Calculated properties

r2SCAN+rVV10 shifted to the HSE06 gap gives EuBr₂ (europium(II) bromide) (P3̄m1, #164) a refractive index at 589 nm (E ⊥ c) of 1.88 and a refractive index at 589 nm for light polarized along c of 1.76. r2SCAN+rVV10 shifted to the HSE06 gap predicts that Cs2KScSb2 (Ibam) has a refractive index n along [100] at λ = 589 nm of 2.86, a refractive index at 589 nm for light polarized along b of 3.01 and a refractive index at 589 nm for light polarized along c of 3.26. r2SCAN+U shifted to the HSE06 gap predicts that VHf₂LiF₁₁ (C2/m, #12) has a refractive index at 589 nm for light polarized along c of 1.50, a refractive index at 589 nm for light polarized along b of 1.53 and a n(589 nm) for E ⊥ bc of 1.56. r2SCAN shifted to the HSE06 gap predicts that InLaNa₂F₈ (Pmmm, #47) has a refractive index n along [100] at λ = 589 nm of 1.51, a refractive index at 589 nm for light polarized along b of 1.49 and a refractive index at 589 nm for light polarized along c of 1.50. r2SCAN shifted to the HSE06 gap predicts that BiScNpO6 (P-31c) has a refractive index at 589 nm (E ⊥ c) of 2.45 and a refractive index at 589 nm for light polarized along c of 2.35. r2SCAN+rVV10 shifted to the HSE06 gap gives VNiAg₂Se₄ (P4̄2m, #111) a refractive index at 589 nm (E ⊥ c) of 1.98 and a refractive index at 589 nm for light polarized along c of 2.81. r2SCAN+rVV10 shifted to the HSE06 gap gives C₂₇H₃₄N₆RuSi₃ (R3, #146) a refractive index at 589 nm (E ⊥ c) of 1.84 and a refractive index at 589 nm for light polarized along c of 1.86. r2SCAN+U shifted to the HSE06 gap gives MnZnAg₂O₄ (P2/m, #10) an index of refraction at 589 nm for light polarized 26° from the c-axis of 2.90, a refractive index for 589 nm light polarised at an angle of 43° to the a-axis of 2.98 and a refractive index at 589 nm for light polarized along b of 3.08. r2SCAN shifted to the HSE06 gap + spin-orbit coupling predicts that Sc₂UCa₃P₆ (C2/m, #12) has an index of refraction at 589 nm for light polarized 30° from the c-axis of 3.89, a refractive index at 589 nm for light polarized along b of 4.14 and a refractive index for 589 nm light polarised at an angle of 11° to the a-axis of 4.33. r2SCAN+U+rVV10 shifted to the HSE06 gap predicts that ordered VBr₁.₅Cl₀.₅ (C2/m, #12) has a n(589 nm) for E ⊥ bc of 1.93, a refractive index at 589 nm for light polarized along c of 2.00 and a refractive index at 589 nm for light polarized along b of 2.00. r2SCAN+U shifted to the HSE06 gap predicts that CrMnLaO₆ (P3̄1c, #163) has a refractive index at 589 nm (E ⊥ c) of 2.91 and a refractive index at 589 nm for light polarized along c of 2.77. r2SCAN+rVV10 shifted to the HSE06 gap predicts that CaSr₃H₄Br₄ (P4mm, #99) has a refractive index at 589 nm (E ⊥ c) of 1.96 and a refractive index at 589 nm for light polarized along c of 1.97.